According to r2SCAN, hexagonal InZnV4C2 (P-6m2) has a magnitude of e²qQ/h at the In site of 363 MHz, a frequency of the uppermost In NQR line of 60.5 MHz, a Vzz at the C nucleus of 0.14 ×10²¹ V/m² and a ηQ(C) of 0.00. According to r2SCAN, CoPd3 (I4/mmm) has a σ_abs/V for a small spherical nanoparticle in water at λ = 400–700 nm of 14 μm²/μm³ and a σ_abs/V for a small spherical nanoparticle in water at λ = 700–1350 nm of 3.4 μm²/μm³.